A sheet of Zr₃SnS₈ (space group P3̄m1) (1 ML) was studied in PET-MAD-S 1.6 (machine-learned potential) (remark: doubtful: it includes the strain energy of another functional's geometry), where its energy of formation equals -1.5 eV/atom.

Within optB86b-vdW, a (110) slab of B2 RhAl (film thickness 17.0 Å) is found to have a work function of 5.1 eV.